DFT results

Within rMS-RPBEl, tetragonal HfCo<sub>4</sub>Ge<sub>3</sub> (space group I4/mmm, No. 139) is found to have a density of states N(E) averaged over approximately E<sub>F</sub> ± 0.2 eV of 0.521 states/eV per atom, a degree of spin polarisation around E<sub>F</sub> of -10.45 % and a maximum atom-resolved spin moment of 0.622 μB.

tetragonal Rb<sub>2</sub>SrCdSb<sub>2</sub> (space group P-4m2, No. 115) was studied in HSE06, where its density equals 4.318 g cm⁻³, its mean nearest-neighbor separation equals 3.386 Å, its cell parameter a equals 5.200 Å, its cell parameter along the c axis equals 8.738 Å and its avg. NN distance at the Sb site (4 neighbors) equals 3.167 Å.